- Sn (tin) [#194], (0001) surface plane, 3.8 Å film with H-terminated surfaces: PBE+D3(BJ) electron affinity (EA) 4.3 eV
- ordered Ga0.75Al0.25As [#156]: PBE0@PBE theoretical band-gap energy 1.7 eV [expt.: Ga0.75Al0.25As (alloy, F-43m): band gap 1.81 eV (film, 300 K, direct, reflectivity)]
- TaSiC2 [P63mc], (11-20) surface, 6.4 Å film: PBEsol mean NN distance 1.889 Å, z_max − z_min of the slab's atomic positions 4.943 Å, minimum distance between any two atoms 1.805 Å
- MoWSi2O8 [Immm]: PBEsol DOS within ~0.4 eV of EF 0.271 states/eV per atom, spin polarization near EF 5.31 %, largest single-site spin moment (m_max) 0.476 μB, excess enthalpy over a mechanical mixture of Cmmm MoSiO4 and Cmmm WSiO4 -8.397 meV per atom
- Ti2TaAl3 [#47]: MACE-MPA-0 (machine-learned potential) bulk modulus 146 GPa
- BiSb3Se2Te4 [Cm], sheet, 2 layers: HSE06 (remark: doubtful) VBM depth below vacuum 4.9 eV
- W2Mo2Se7Te [#8]: r2SCAN+rVV10 theoretical widest band gap in the vicinity of the Fermi level 1.002 eV, theoretical gap between the highest occupied and lowest unoccupied levels 1.002 eV
- ZrVC2 [#166], (10-10) surface plane, d_slab = 5.4 Å: r²SCAN (remark: doubtful: it includes the strain energy of another functional's geometry) surface formation energy 3.2 J/m^2
- 1T-SnSe2 [P-3m1], sheet, 2 layers: r2SCAN+D3(BJ) electron affinity (EA) 5.3 eV [expt.: SnSe2 (P-3m1): electron affinity 5.18 eV (n-type)]
- CoMgZn3O5 [#44]: PBE (remark: doubtful) DOS within ~0.4 eV of EF 0.311 states/eV per atom, spin polarization near EF -83.82 %
- Pb2Sn2SO3, sheet: PBE mean NN distance 2.223 Å, vertical distance between the top and bottom atoms 2.724 Å, a-axis lattice constant 5.772 Å, b lattice parameter 6.346 Å, mean interatomic distance between oxygen and its 4 nearest neighbouring atoms 2.370 Å, mean interatomic distance between sulfur and its 4 nearest neighbouring atoms 2.720 Å
- In3AlAs3Bi [Amm2], Se substituting for Bi, 1 in 4: r²SCAN energy of substitution -1.4 eV
- ZrSeTe [P-6m2], neutral Te-on-Se antisite, 24-atom cell, from the pure elements: rSCAN (remark: doubtful: it includes the strain energy of another functional's geometry) defect formation enthalpy ΔHf 0.8 eV
- PdAu [#166], neutral palladium monovacancy, 32-site supercell: PBEsol (remark: doubtful) DOS within ~0.4 eV of EF 0.671 states/eV per atom
- WMo3Se8 [Pmm2], Ta substituting for Mo (site 1 of 3), 1 in 6: rev-vdW-DF2 a-axis lattice constant 3.329 Å, b lattice parameter 12.88 Å, cell length c 5.766 Å, average bond length at the dopant site (6 nearest neighbors) 2.569 Å, relative change in volume per atom 0.354 %
- HfZr3Se2S6 [#5]: GFN1-xTB (tight binding) reciprocal of the direction-averaged inverse hole effective mass 0.472 m0, highest Γ-point phonon frequency of the simulation cell 349.4 cm^-1
- CaSn3Se2S2 [P4/mmm]: r²SCAN Voigt–Reuss–Hill shear modulus 31.00 GPa, VRH-averaged elastic modulus E 78.48 GPa, highest Γ-point phonon frequency of the simulation cell 200.6 cm^-1
- ordered Cd0.25Zn0.75O [#156], (11-20) surface plane, d_slab = 8.2 Å: LDA (remark: doubtful: it includes the strain energy of another functional's geometry) surface formation energy 1.0 J/m^2
- InGaNAs [#156]: MACE-MPA-0 (machine-learned potential) Voigt–Reuss–Hill shear modulus 29.82 GPa, VRH-averaged elastic modulus E 78.67 GPa, elastic stiffness coefficient c11 123.3 GPa, elastic stiffness coefficient c12 57.93 GPa, elastic stiffness coefficient c13 44.47 GPa, elastic stiffness coefficient c33 114.3 GPa
- VReSi4, (100) film, t_film ≈ 8 Å, surface ∥ parent {001}_tet, Ge replacing the outermost Si: vdW-DF-cx work function φ 4.4 eV
- ZrAl3 (zirconium trialuminide) [#12], neutral aluminum monovacancy (site 2 of 3), Al-rich limit, 32-atom supercell: LDA (remark: doubtful: it includes the strain energy of another functional's geometry) defect formation enthalpy ΔHf 2.5 eV
- B1 gadolinium nitride, (001) surface plane, d_slab = 19.7 Å: PBE magnetic moment 3.5 Bohr magnetons per atom
- Hf2SiGeO8 [#65]: r²SCAN E_f -2.9 eV/atom
- PtS2 (platinum disulfide) [#164], sheet, 1-layer-thick film: LDA VBM depth below vacuum 6.5 eV
- WN (tungsten mononitride) [#186], substitutional carbon on the nitrogen site, 1 out of 18: PBEsol a-axis lattice constant 2.901 Å, cell length c 6.387 Å, average bond length at the dopant site (4 nearest neighbors) 2.042 Å, relative change in volume per atom 0.425 %
- K2NiF4-type rubidium tetrachlorocadmate, (100) surface plane, d_slab = 13.0 Å: HSE06 VBM depth below vacuum 7.1 eV
- KLaTi2O6 [#121], (100) surface plane, d_slab = 8.2 Å: HSE03 electron affinity (EA) 3.3 eV
- Co3NiSi8 [#65], neutral cobalt on the silicon site (next to 2 Co and 2 Ni), 24-site supercell: PBEsol DOS within ~0.4 eV of EF 0.406 states/eV per atom, spin polarization near EF -2.09 %, M_tot per cell 1.516 μB, largest single-site spin moment (m_max) 1.075 μB
- SnCu, (10-10) film, about 11 Å thick, with Al for the outermost Sn: PBEsol mean NN distance 2.521 Å, vertical distance between the top and bottom atoms 8.081 Å, substituent–host nearest-neighbor distance in the film 2.449 Å
- CdAlInTe4 [#82]: HSE06@PBE theoretical widest band gap in the vicinity of the Fermi level 2.036 eV, theoretical gap between the highest occupied and lowest unoccupied levels 2.036 eV
- KRbWCl6 [#216]: PBEsol (remark: doubtful: the cell and its end members may not have kept one structure) excess enthalpy over a mechanical mixture of Fm-3m Rb2WCl6 and Fm-3m K2WCl6 0.764 meV per atom
- hexagonal InGaO3 [P63/mmc], (10-10) surface, 8.6 Å film: HSE06@PBE theoretical band-gap energy 2.7 eV [expt.: bulk InGaO3 (β-Ga2O3 type, C2/m): band gap 3.3 eV (approximate)]